compound; system; method; remark; result
amorphous Si₃N₄ film surface with NH₂ and NH site densities of 4.3 and 4.3 nm⁻², respectively; (dimethylamino)trimethylsilane adsorbed, 1.16 nm² cell; transition-state theory on r²SCAN+rVV10; "not checked against measurements; one patch of a glass that a learned potential made; the slab has a lower form"; "Arrhenius activation energy of molecular desorption (250 °C) 0.60 eV; log10 of the prefactor of molecular desorption in s⁻¹ (250 °C) 17.7; log10 of the rate constant of molecular desorption in s⁻¹ (150 °C) 10.6; log10 of the rate constant of molecular desorption in s⁻¹ (250 °C) 12.0; log10 of the rate constant of molecular desorption in s⁻¹ (350 °C) 12.9"
gas-phase dissociative electron attachment e⁻ + 1,2,4,5-C6H2F4 → C6H2F3⁻ (SMILES Fc1[c]cc(F)c(F)c1) + F; parent molecule: 1,2,4,5-tetrafluorobenzene; B2GP-PLYP-D3(BJ)//ωB97X-D3(BJ); not checked against measurements; thermochemical threshold energy at 0 K 3.10 eV
H-covered Ru(0001) (θ = 1 ML, fcc sites); "surface Ru atom (bonded to 2 H and 9 Ru; level with the adsorbate-free surface's top heavy atom) beside intact adsorbed Zr(NMe2)4, coverage 0.99 per nm²"; r²SCAN ΔSCF on r²SCAN+rVV10 geometries; "its lab check passed, but had no case like this; partly dissociated, with a bond stretched by over 18%; a bond of the surface opens"; "core-level Ru 3d5/2 binding energy (from the Fermi level, calibrated to one measured line) 279.70 eV; core-level Ru 3d5/2 binding-energy shift (relative to the substrate's own line) -0.30 eV; initial-state part of the Ru 3d5/2 shift (relative to the substrate's own line) -0.24 eV; final-state (screening) part of the Ru 3d5/2 shift (relative to the substrate's own line) -0.06 eV"
FE Hf₀.₅Zr₀.₅O₂(111) (Pca2_1) between (111)-oriented molybdenum plates with no voltage across them; 6 cation planes thick, ordered alloy, bcc Mo strained to fit the film, abrupt single-domain model, polarization counted from cubic fluorite, at the interface that the polarization points toward; r²SCAN+rVV10; "not checked against measurements; the electrode is strained by up to 7.2%"; "distance from the film's outermost cations to the electrode's first plane 2.66 Å; buckling of the electrode's first plane 0.09 Å; Bader charge of the nearer half of the electrode -0.04 e/nm²; mean Bader charge of the film's outermost O -1.32 e; greatest height of the film's O beyond its outermost cations 0.81 Å"